Calculated properties

[HSE06 on r²SCAN geometries] amorphous In-Ga-Zn oxide (In:Ga:Zn = 4:1:1), O atom (bonded to 3 In and 1 Zn at 2.04 to 2.19 Å), defect-free, quenched sample 1 (remark: such values missed their lab check; a learned potential made the glass): oxygen-17 quadrupolar coupling C_Q = -2.10 MHz
[HSE06 on r²SCAN geometries] reduced-density amorphous InGaZnO4 (ρ = 5.53 g cm⁻³), O atom (bonded to 1 Ga and 2 Zn; to 1 In, 1 Ga and 2 Zn without the defect; 2.74 Å from the defect) at an O vacancy (charge 0; the missing O was bonded to 1 Ga and 2 Zn; nearest metals Ga at 1.4 Å, Zn at 1.8 Å, Ga at 2.9 Å, Zn at 3.1 Å and Ga at 3.8 Å) (remark: such values missed their lab check; a learned potential made the glass): oxygen-17 quadrupolar coupling C_Q = 5.29 MHz
[HSE06 on r²SCAN geometries] amorphous indium gallium zinc oxide with an atomic ratio of In:Ga:Zn = 1:1:4, O atom (neighbours Ga at 1.86 Å (which has 4 O), Zn at 2.07 Å (4 O), Zn at 2.09 Å (4 O), In at 2.19 Å (5 O); 2.15 Å from the defect) at an O vacancy (charge 0; the missing O was bonded to 1 In, 1 Ga and 1 Zn; nearest metals In at 1.9 Å, Zn at 2.0 Å, Ga at 2.0 Å, Zn at 3.2 Å and Zn at 3.3 Å) (remark: such values missed their lab check; a learned potential made the glass; it may ionize in a larger cell): oxygen-17 quadrupolar coupling C_Q = -3.27 MHz, quadrupole asymmetry parameter η = 0.54
[DFT-r2SCAN] amorphous indium gallium zinc oxide with an atomic ratio of In:Ga:Zn = 1:1:2, O atom (bonded to 2 In and 2 Zn; 2.57 Å from the defect) at an O vacancy (charge 0; the missing O was bonded to 1 In and 3 Zn; nearest metals In at 1.6 Å, Zn at 1.8 Å, Zn at 2.3 Å, Zn at 2.4 Å and Ga at 3.6 Å) (remark: such values missed their lab check; a learned potential made the glass): oxygen-17 quadrupolar coupling C_Q = 2.80 MHz, quadrupole asymmetry parameter η = 0.32
[LAK on r²SCAN geometries] amorphous indium gallium zinc oxide with an atomic ratio of In:Ga:Zn = 3:1:2, O atom (bonded to 1 In and 2 Ga at 1.86 to 2.11 Å), pristine, quenched model 1 (remark: such values missed their lab check; a learned potential made the glass): oxygen-17 quadrupolar coupling C_Q = 5.06 MHz
[DFT-r2SCAN] amorphous In-Zn oxide (In:Zn = 1:2), O atom (bonded to 3 In and 1 Zn; 3.60 Å from the defect) at an O vacancy (charge +2; the missing O was bonded to 4 In; nearest metals In at 2.4 Å, In at 2.4 Å, In at 2.5 Å, In at 2.7 Å and Zn at 3.0 Å) (remark: such values missed their lab check; a learned potential made the glass; the structure isn't a minimum in HSE06): oxygen-17 quadrupolar coupling C_Q = 2.83 MHz, quadrupole asymmetry parameter η = 0.16
[LAK on r²SCAN geometries] amorphous indium gallium zinc oxide with an atomic ratio of In:Ga:Zn = 2:2:1, O atom (of a hydroxyl; neighbours In at 2.09 Å (which has 5 O), In at 2.28 Å (6 O); H at 0.977 Å; 0.98 Å from the defect) at interstitial H (charge +1; as a hydroxyl; nearest metals In at 2.4 Å, In at 2.6 Å, Ga at 2.7 Å, In at 3.1 Å and In at 3.3 Å) (remark: such values missed their lab check; a learned potential made the glass; includes a lasting rearrangement of the glass; the sign means little, as η is near 1): oxygen-17 quadrupolar coupling C_Q = 5.48 MHz, quadrupole asymmetry parameter η = 0.99
[LAK on r²SCAN geometries] a-InGaO (In:Ga = 3:1), O atom (bonded to 3 In and 1 Ga; to 4 In without the defect; 1.76 Å from the defect) at an O vacancy (charge +2; the missing O was bonded to 3 In and 1 Ga; nearest metals Ga at 1.9 Å, In at 2.3 Å, In at 2.5 Å, In at 2.5 Å and In at 3.4 Å) (remark: such values missed their lab check; a learned potential made the glass; includes a lasting rearrangement of the glass): oxygen-17 quadrupolar coupling C_Q = 1.42 MHz
[HSE06 on r²SCAN geometries] a-InGaO (In:Ga = 1:2), O atom (bonded to 2 In and 1 Ga at 1.82 to 2.15 Å) (the lower in coupling of 2 such), pristine, quenched model 2 (remark: such values missed their lab check; a learned potential made the glass): oxygen-17 quadrupolar coupling C_Q = 4.34 MHz
[LAK on r²SCAN geometries] amorphous indium gallium zinc oxide with an atomic ratio of In:Ga:Zn = 5:1:3, O atom (bonded to 3 In and 1 Ga; to 2 In and 1 Ga without the defect; 1.91 Å from the defect) at interstitial H (charge -1; as a hydroxyl; nearest metals In at 2.4 Å, In at 2.6 Å, In at 2.6 Å, Ga at 2.7 Å and In at 3.0 Å) (remark: such values missed their lab check; a learned potential made the glass; the structure isn't a minimum in HSE06; it may ionize in a larger cell; metals trap two of the electrons, and in HSE06 such forms are almost never as stable as charge +1): oxygen-17 quadrupolar coupling C_Q = 4.21 MHz
[DFT-r2SCAN] amorphous In-Ga-Zn oxide (In:Ga:Zn = 2:1:2), O atom (bonded to 1 In and 3 Zn; 3.50 Å from the defect) at an O vacancy holding two H (charge 0; as two H on metals; the missing O was bonded to 2 In and 2 Zn; nearest metals In at 2.2 Å, In at 2.2 Å, Zn at 2.6 Å, Zn at 3.1 Å and In at 3.7 Å) (remark: such values missed their lab check; a learned potential made the glass): oxygen-17 quadrupolar coupling C_Q = 2.39 MHz, quadrupole asymmetry parameter η = 0.80
[LAK on r²SCAN geometries] amorphous In-Ga oxide (In:Ga = 2:1), O atom (of a hydroxyl; neighbours Ga at 1.94 Å (which has 5 O), In at 2.33 Å (6 O), In at 2.62 Å (4 O); H at 1.012 Å; 1.01 Å from the defect) at interstitial H (charge -1; as a hydroxyl; nearest metals Ga at 2.4 Å, In at 2.5 Å, Ga at 2.6 Å, In at 2.6 Å and In at 2.7 Å) (remark: such values missed their lab check; a learned potential made the glass; metals trap two of the electrons, and in HSE06 such forms are almost never as stable as charge +1): oxygen-17 quadrupolar coupling C_Q = 4.65 MHz, quadrupole asymmetry parameter η = 0.46
[DFT-r2SCAN] a-InZnO (In:Zn = 1:1), O atom (bonded to 2 In and 2 Zn; 3.35 Å from the defect) at interstitial H (charge +1; as a hydroxyl; nearest metals Zn at 2.3 Å, Zn at 2.5 Å, In at 2.7 Å, Zn at 2.7 Å and In at 2.9 Å) (remark: such values missed their lab check; a learned potential made the glass; includes a lasting rearrangement of the glass): oxygen-17 quadrupolar coupling C_Q = 2.18 MHz, quadrupole asymmetry parameter η = 0.74
[DFT-r2SCAN] a-InZnO (In:Zn = 1:3), O atom (bonded to 1 In and 3 Zn at 1.91 to 2.16 Å) (the highest in coupling of 3 such), pristine, quenched model 4 (remark: such values missed their lab check; a learned potential made the glass): oxygen-17 quadrupolar coupling C_Q = 2.89 MHz, quadrupole asymmetry parameter η = 0.52
[LAK on r²SCAN geometries] amorphous In-Ga oxide (In:Ga = 1:1), O atom (bonded to 1 In and 2 Ga; 3.52 Å from the defect) at interstitial H (charge +1; as a hydroxyl; nearest metals In at 2.6 Å, Ga at 2.8 Å, In at 2.8 Å, Ga at 3.0 Å and Ga at 3.0 Å) (remark: such values missed their lab check; a learned potential made the glass): oxygen-17 quadrupolar coupling C_Q = 4.64 MHz
[LAK on r²SCAN geometries] amorphous indium gallium zinc oxide with an atomic ratio of In:Ga:Zn = 1:3:2, O atom (bonded to 2 Ga and 1 Zn; 3.00 Å from the defect) at interstitial H (charge -1; as H on metal; nearest metals In at 1.8 Å, Zn at 2.2 Å, Zn at 2.9 Å, Zn at 2.9 Å and Ga at 3.1 Å) (remark: such values missed their lab check; a learned potential made the glass; usually not the lowest form at this charge; includes a lasting rearrangement of the glass): oxygen-17 quadrupolar coupling C_Q = 5.62 MHz
[LAK on r²SCAN geometries] amorphous indium gallium zinc oxide with an atomic ratio of In:Ga:Zn = 1:3:6, O atom (bonded to 1 In, 1 Ga and 1 Zn; 2.58 Å from the defect) at an O vacancy (charge 0; the missing O was bonded to 2 Ga and 1 Zn; nearest metals Ga at 1.3 Å, Ga at 1.3 Å, Zn at 3.0 Å, Zn at 3.0 Å and Zn at 3.5 Å) (remark: such values missed their lab check; a learned potential made the glass; includes a lasting rearrangement of the glass): oxygen-17 quadrupolar coupling C_Q = 4.20 MHz
[r²SCAN with semicore states] amorphous indium gallium zinc oxide with an atomic ratio of In:Ga:Zn = 1:2:1, O atom (bonded to 1 In and 2 Ga at 1.85 to 2.10 Å) (the lower in coupling of 2 such), pristine, quenched model 2 (remark: such values missed their lab check; a learned potential made the glass): oxygen-17 quadrupolar coupling C_Q = 4.33 MHz
[LAK on r²SCAN geometries] amorphous Ga-Zn oxide (Ga:Zn = 1:1), O atom (bonded to 1 Ga and 3 Zn; 3.14 Å from the defect) at an O vacancy (charge 0; the missing O was bonded to 3 Ga; nearest metals Ga at 1.5 Å, Ga at 1.7 Å, Ga at 2.7 Å, Zn at 3.1 Å and Zn at 3.2 Å) (remark: such values missed their lab check; a learned potential made the glass): oxygen-17 quadrupolar coupling C_Q = 2.11 MHz
[DFT-r2SCAN] amorphous In2O3, O atom (bonded to 3 In; 3.91 Å from the defect) at interstitial H (charge -1; as a hydroxyl; nearest metals In at 2.6 Å, In at 2.6 Å, In at 2.8 Å, In at 2.9 Å and In at 3.0 Å) (remark: such values missed their lab check; a learned potential made the glass; it may ionize in a larger cell; metals trap two of the electrons, and in HSE06 such forms are almost never as stable as charge +1; includes a lasting rearrangement of the glass): oxygen-17 quadrupolar coupling C_Q = 4.95 MHz, quadrupole asymmetry parameter η = 0.65
[DFT-r2SCAN] amorphous indium gallium zinc oxide with an atomic ratio of In:Ga:Zn = 4:2:3, O atom (bonded to 1 Ga and 2 Zn; 1.73 Å from the defect) at interstitial H (charge +1; as a hydroxyl; nearest metals Zn at 2.4 Å, Zn at 2.5 Å, Ga at 2.6 Å, In at 2.7 Å and In at 2.8 Å) (remark: such values missed their lab check; a learned potential made the glass): oxygen-17 quadrupolar coupling C_Q = 4.83 MHz, quadrupole asymmetry parameter η = 0.19
[DFT-r2SCAN] amorphous indium gallium zinc oxide with an atomic ratio of In:Ga:Zn = 3:1:1, O atom (bonded to 1 In, 1 Ga and 1 Zn; 3.15 Å from the defect) at an O vacancy holding one H (charge +1; as H on metal; the missing O was bonded to 2 In and 2 Zn; nearest metals Zn at 2.0 Å, In at 2.1 Å, In at 2.4 Å, Zn at 2.6 Å and Zn at 3.1 Å) (remark: such values missed their lab check; a learned potential made the glass): oxygen-17 quadrupolar coupling C_Q = 4.43 MHz, quadrupole asymmetry parameter η = 0.56
[HSE06 on r²SCAN geometries] a-InZnO (In:Zn = 5:1), O atom (bonded to 3 In and 1 Zn; 3.14 Å from the defect) at an O vacancy (charge +2; the missing O was bonded to 4 In and 1 Zn; nearest metals Zn at 2.2 Å, In at 2.5 Å, In at 2.6 Å, In at 2.7 Å and In at 2.8 Å) (remark: such values missed their lab check; a learned potential made the glass): oxygen-17 quadrupolar coupling C_Q = 2.97 MHz
[DFT-r2SCAN] amorphous In-Ga-Zn oxide (In:Ga:Zn = 1:4:1), O atom (bonded to 2 In and 1 Ga; 2.65 Å from the defect) at an O vacancy (charge +2; the missing O was bonded to 1 In and 2 Ga; nearest metals In at 2.2 Å, Ga at 2.7 Å, Ga at 2.8 Å, In at 3.3 Å and Ga at 3.5 Å) (remark: such values missed their lab check; a learned potential made the glass): oxygen-17 quadrupolar coupling C_Q = 5.49 MHz, quadrupole asymmetry parameter η = 0.32